First-principles data

Formula & Symmetry & Theory & Result \\
\hline
Cu2Au6Ga & P42/mnm & DFT (r2SCAN) & minimum Au–Ga interatomic distance 2.62 Å; minimum Cu–Au interatomic distance 2.71 Å \\
CaScZn4 & Pmmm & DFT (r2SCAN) & nearest-neighbour Zn–Zn distance 2.45 Å; minimum Sc–Zn interatomic distance 2.99 Å; minimum Ca–Zn interatomic distance 3.07 Å \\
tetragonal gadolinium disilicide (GdSi$_2$) & No. 141 & DFT (r2SCAN) & nearest-neighbour Si–Si distance 2.34 Å; minimum Gd–Si interatomic distance 3.10 Å \\
orthorhombic BaMgPtZn$_2$ & No. 44 & DFT (r2SCAN) & minimum Pt–Zn interatomic distance 2.63 Å; minimum Mg–Pt interatomic distance 2.66 Å; minimum Ba–Pt interatomic distance 3.36 Å \\
hexagonal barium zinc germanate (BaZnGeO$_4$) & No. 173 & DFT (r2SCAN) & minimum Ge–O interatomic distance 1.75 Å; minimum Zn–O interatomic distance 1.93 Å; minimum Ba–O interatomic distance 2.62 Å \\
tetragonal Ta$_4$AlP & No. 124 & DFT (r2SCAN) & minimum Ta–P interatomic distance 2.56 Å; nearest-neighbour Al–Al distance 2.57 Å \\
orthorhombic Sc$_3$Hf & No. 44 & DFT (r2SCAN) & nearest-neighbour Sc–Sc distance 3.15 Å; minimum Sc–Hf interatomic distance 3.16 Å \\
orthorhombic KTaWO$_6$ & No. 46 & DFT (r2SCAN) & minimum W–O interatomic distance 1.76 Å; minimum Ta–O interatomic distance 1.94 Å; minimum K–O interatomic distance 2.76 Å \\
triclinic Tl$_2$ZnSnCl$_6$ & No. 1 & r2SCAN+rVV10 & minimum Zn–Cl interatomic distance 2.23 Å; minimum Sn–Cl interatomic distance 2.50 Å; minimum Tl–Cl interatomic distance 3.06 Å \\
monoclinic Y$_2$Rh$_2$Cu & No. 15 & DFT (r2SCAN) & minimum Rh–Cu interatomic distance 2.54 Å; minimum Y–Rh interatomic distance 2.83 Å \\
Ba2MgAu2 & Ibam & DFT (r2SCAN) & minimum Mg–Au interatomic distance 2.79 Å; minimum Ba–Au interatomic distance 3.23 Å \\
Mg2IrCu3 & R-3m & DFT (r2SCAN) & nearest-neighbour Cu–Cu distance 2.41 Å; minimum Ir–Cu interatomic distance 2.57 Å; minimum Mg–Ir interatomic distance 2.83 Å \\